{"formula": "In2TiO5", "sg": "Pnma", "xc": "r²SCAN, of the electrons alone, at long wavelengths", "birefringence Δn": 0.127, "n": 2.229}